Computed values

With transition-state theory on PBEsol with r2SCAN+rVV10's prefactor, we obtain for a Cu self-adatom on Cu(111) with 25 at.% Ag in the outermost layer (remark: not checked against measurements; the added element's arrangement is assumed; the prefactor is assumed, and may be tenfold off) a per-path rate constant for adatom exchange with a surface atom at 25 °C of 1.7e-06 s⁻¹, a per-path rate constant for adatom exchange with a surface atom at 100 °C of 0.0081 s⁻¹, a per-path rate constant for adatom exchange with a surface atom at 250 °C of 130 s⁻¹ and a per-path rate constant for adatom exchange with a surface atom at 400 °C of 27000 s⁻¹.
Calculations on a single Ru adatom on the W(110) surface whose outermost layer is one-quarter Cu with transition-state theory on r2SCAN+rVV10 (remark: not checked against measurements; the added element's arrangement is assumed; the prefactor is assumed, and may be tenfold off) yield a per-path rate constant for adatom exchange with a surface atom at 25 °C of 1.8e-08 s⁻¹, a per-path rate constant for adatom exchange with a surface atom at 100 °C of 0.00020 s⁻¹, a per-path rate constant for adatom exchange with a surface atom at 250 °C of 8.2 s⁻¹ and a per-path rate constant for adatom exchange with a surface atom at 400 °C of 3000 s⁻¹.